Calculations on Cu₆Pd [R3̄m, rhombohedral] with RPBE yield an adsorption energy of S by RPBE of -1.23 eV. With r²SCAN, we obtain for Ac₄AsSe₃ [Pm3̄m, cubic] a density of 7.92 g/cm³, an energy above competing phases of 1 meV/atom, a cohesive energy of 5.16 eV/atom and a states at Fermi level of 0.42 per eV per atom. With a learned potential, on a structure that the potential relaxed and DFT didn't, we obtain for GdBi11S6O30 [P1] a volume by a learned potential, on a structure that it relaxed and DFT didn't of 13.88 Å³ per atom, a formation energy by a learned potential, on a structure that it relaxed and DFT didn't of -1.447 eV per atom and an energy above rivals by a learned potential, on a structure that it relaxed and DFT didn't of 84 meV per atom. With RPBE, we obtain for the Ru₆Ba₄O₁₉(100) surface [I23, cubic] (slab: large) an adsorption energy of OH by RPBE of 0.19 eV, an adsorption energy of OOH by RPBE of 3.32 eV and an adsorption energy of OH less that of OOH by RPBE of -3.13 eV. Calculations on Zr₄SiCN₄ [P6₃mc, hexagonal] with r²SCAN yield a net magnetic moment of 0.00 μB/atom. With r²SCAN, we obtain for Sn₂₅Pd₂₇Ti₂₆ [R3, rhombohedral] a volume of 19.5 Å³/atom. Calculations on the Cd₁₂Hg₅GeSe₆S₁₂(010) surface [Cm, monoclinic] with r2SCAN+rVV10 yield a surface energy of 0.42 J/m2. With r²SCAN, we obtain for NbBaCN [P4/nmm, tetragonal] a shear modulus of 39 GPa and a Young's modulus of 104 GPa. Calculations on SnSc₂MgO₆ [R3̄, rhombohedral] with r²SCAN yield a density of 4.57 g/cm³, an energy above competing phases of 110 meV/atom and a cohesive energy of 5.98 eV/atom. Calculations on PdNi₆Si [P4/mmm, tetragonal] with r²SCAN yield a volume of 11.1 Å³/atom. With r2SCAN+rVV10, we obtain for Li8PbHg4Sn3Te16 [P-4] a net magnetic moment of 0.00 μB/atom. With r²SCAN, we obtain for TaGaPbBaO₆ [F4̄3m, cubic] a density of 8.94 g/cm³ and a cohesive energy of 5.81 eV/atom. With r²SCAN, we obtain for Nb₂Zr₆C₇ [P4₃32, cubic] a net magnetic moment of 0.00 μB/atom. Calculations on Pu₂Sr₃O₇ [Cmc2₁, orthorhombic] with r2SCAN+rVV10 yield a volume of 16.2 Å³/atom. With RPBE, we obtain for the (0001) surface of 2H-TaSe2 [P63/mmc] (slab: large) an adsorption energy of OOH by RPBE of 4.68 eV. Calculations on CaBaCs₄H₈ [Cmmm, orthorhombic] with r²SCAN yield a density of 3.24 g/cm³, an energy above competing phases of 31 meV/atom and a cohesive energy of 2.23 eV/atom. Calculations on Ga₂Ni₆Ho₃ [Im3̄m, cubic] with r²SCAN (remark: 4f moments left out) yield a net magnetic moment of 0.00 μB/atom. With r²SCAN, we obtain for GaY₄Te₃ [P2/c, monoclinic] a net magnetic moment of 0.00 μB/atom. Calculations on the Al₈La₇SrO₂₄(112̄3) surface [Pm3̄m, cubic] with r²SCAN yield a surface energy of 1.66 J/m2. With r2SCAN+U+rVV10, we obtain for CrNaF₆ [Pnma, orthorhombic] (remark: the magnetic order is undecided) a net magnetic moment of 0.12 μB/atom. Calculations on the GaIr₂(101) surface [P4/mmm, tetragonal] with r²SCAN yield a surface energy of 1.92 J/m2. Calculations on MoMg₃O₆ [R3̄, rhombohedral] with r²SCAN yield a shear modulus of 72 GPa and a Young's modulus of 185 GPa. Calculations on CsRbSc4Hf6N12 [Pmma] with r²SCAN yield a bulk modulus of 174 GPa. Calculations on a neutral Bi vacancy in BiOS [I4/mmm] with r2SCAN+rVV10 yield a change of the net moment by a vacancy of 0.00 μB. With r²SCAN, we obtain for the Ga₈Pd₃Tb₃(100) surface [Imm2, orthorhombic] (remark: on (100), nearest to Ga) an energy of H2's fragments side by side in r2SCAN of -0.70 eV. With r²SCAN, we obtain for BaSc4Ir4 [P4/nmm] a density of 9.71 g/cm³, an energy above competing phases of 60 meV/atom, a cohesive energy of 6.12 eV/atom and a states at Fermi level of 0.32 per eV per atom. Calculations on MgTi4C2N3 [R-3m] with r²SCAN yield a density of 4.72 g/cm³, an energy above competing phases of 21 meV/atom and a states at Fermi level of 0.19 per eV per atom. With r²SCAN, we obtain for the dilute limit of Cu doping in OsCoRe₂ [Cmcm, orthorhombic] a heat of solution of Cu of 0.56 eV, a heat of solution of Cu at saturation of 0.56 eV, a change of volume by one atom of Cu of 1.4 Å³ and an excess of the heat at saturation over that from the element of 0.00 eV. With r²SCAN, we obtain for Nb₃CsO₈ [Cmcm, orthorhombic] a volume of 16.4 Å³/atom. Calculations on Y₃Si₂ [R3̄, rhombohedral] (compare: mixture) with GGA-PBEsol yield a volume in PBEsol of 23.63 Å³ per atom and a formation energy in PBEsol of -0.736 eV per atom. Calculations on Hf₁₅Y₁₂N₂₈ [R3̄m, rhombohedral] with r²SCAN yield a density of 9.77 g/cm³, an energy above competing phases of 27 meV/atom, a cohesive energy of 7.02 eV/atom and a states at Fermi level of 0.19 per eV per atom. Calculations on Sn₄Ir₂GeSi [P2₁, monoclinic] with r²SCAN yield a volume of 20.7 Å³/atom.